Zr5Si3N (P-31m), neutral Zr vacancy (17-fold site), 54-atom cell by HISS => N(E) within ~0.4 eV of EF 0.321 states/eV per atom
clausthalite (PbSe), Be at the Pb position, 1 of 16 replaced by HSE06 (remark: doubtful: it includes the strain energy of another functional's geometry) => substitution energy 0.3 eV
orthorhombic YZn3(001) surface (Pnma), d_slab = 14.9 Å by PET-OMAD-S (machine-learned potential) => surface energy γ 1.1 J m-2
hexagonal La3IrNi2Zn3(10-10) surface (P-62m), d_slab = 6.2 Å by PBEsol => work function Φ 2.7 eV
orthorhombic Sc3CuZnCd2Si2 (Amm2) by r2SCAN => formation energy -0.5 eV atom⁻¹
TaMoTe4, I at the Te position (site 2 of 4) in a sheet, 1 of 24 replaced by HSEsol (remark: doubtful) => work function Φ 5.1 eV
L21 TiCu2Al, Re at the Cu position, doped with 6.25% rhenium by HSE06 => N(E) within ~0.4 eV of EF 0.316 states/eV per atom
monoclinic KSnFI2 (P21/m) by LDA => harmonic average of the effective mass of holes over crystal directions 1.106 m0
MgPbSnS3 (P3m1) by HSE06 => calculated largest gap near EF 0.579 eV, calculated E_LUMO − E_HOMO 0.579 eV
cubic Cs2SrCdCl6 (Fm-3m), neutral Cs vacancy, 30-atom supercell by vdW-DF2 (remark: doubtful) => total spin magnetic moment of the cell 0.452 μB, maximum local spin moment 0.059 μB
tetragonal SrB2C2(100) surface (P4/mbm), d_slab = 13.5 Å by HSEsol+SOC => calculated lowest direct band-gap energy E_dir 1.292 eV
Ni5Si (Pmmn), (001) surface, 9.8 Å film by HSE06 (remark: doubtful: the cells may be in different spin or electronic states, so their differences needn't come from the stated change) => magnetic moment 0.5 μB per atom
Mn4SnO8 (C2/m), neutral O vacancy (site 1 of 3), 26-atom cell by r²SCAN0 (remark: not the ground state) => calculated largest gap near EF 2.791 eV, calculated E_LUMO − E_HOMO 2.791 eV, total spin magnetic moment of the cell 32 μB, maximum local spin moment 3.624 μB
monoclinic BaWO4(001) surface (P21/m), d_slab = 7.3 Å by PBEsol => electron affinity χ 4.0 eV
Ag2CO3 (P21/m), Fe substituting for Ag, 1 in 12 by r2SCAN (remark: doubtful: the moment doesn't fit the electron count, so bands are partly filled on this k-mesh) => total spin magnetic moment of the cell 3.527 μB, maximum local spin moment 3.384 μB
cubic antiperovskite PdCu3N by r2SCAN => N(E) within ~0.4 eV of EF 0.108 states/eV per atom
orthorhombic LaRhNiP2 (Cmme), Al at the Ni position, 1 of 6 replaced by r2SCAN => substitution energy 1.6 eV
triclinic MgZrZnSn (P-1) by HSE06 => volume 20 Å^3/atom
hexagonal Y3CuAl3Ge2(10-10) surface (P-62m), d_slab = 6.0 Å by r2SCAN => work function Φ 3.1 eV
orthorhombic HfTaNb6 (Amm2) by r2SCAN => lattice parameter along the a axis 4.633 angstrom, b-axis lattice constant 6.721 angstrom, lattice parameter c 9.511 angstrom
tetragonal YTi2Rh3 (P4/mmm) by r2SCAN => N(E) within ~0.4 eV of EF 0.702 states/eV per atom
tetragonal MnFeAl2 (I-4m2) by LDA (remark: doubtful: it includes the strain energy of another functional's geometry) => formation energy -0.2 eV atom⁻¹
tetragonal Ga2SbBi (P-4m2), neutral antisite Ga on the Sb sublattice, 32-atom cell, μi = μi(pure element) by HSE06 (remark: doubtful: it includes the strain energy of another functional's geometry) => formation enthalpy 1.5 eV
trigonal ordered HfSe1.4Te0.6 (P3m1), neutral Te vacancy (site 1 of 3), 45-atom cell, μi = μi(pure element) by r²SCAN+D3(BJ) => formation enthalpy 3.1 eV
trigonal BeZnTe2(11-20) surface (P3m1), d_slab = 10.3 Å by HSE06 => electron affinity χ 3.1 eV
monoclinic MoVS4 (Cm), atomically thin sheet, 1L nanosheet by LDA (remark: doubtful: it includes the strain energy of another functional's geometry) => formation energy -1.0 eV atom⁻¹
orthorhombic MgCoAs(110) surface (Pnma), d_slab = 10.1 Å by PBEsol => calculated bandgap 0.0 eV
tetragonal TaIrCoAl (P4mm), Ti at the Ta position, 1 of 8 replaced by TM => N(E) within ~0.4 eV of EF 0.644 states/eV per atom
Ta2Ru5Al3 (P-1), neutral Al-on-Ta antisite, 30-atom cell by HSE06 => N(E) within ~0.4 eV of EF 0.298 states/eV per atom
kesterite-type Cu2ZnSnS4, C at the S position, 1 of 16 replaced by vdW-DF2 (remark: doubtful: it includes the strain energy of another functional's geometry) => substitution energy 3.9 eV
cubic IrSn2 (Fm-3m), Co at the Ir position, 1 of 8 replaced by MACE-MPA-0 (machine-learned potential) => substitution energy 0.7 eV
Zr2InN (P63/mmc), As substituting for N, 1 in 8 by r2SCAN => N(E) within ~0.4 eV of EF 0.398 states/eV per atom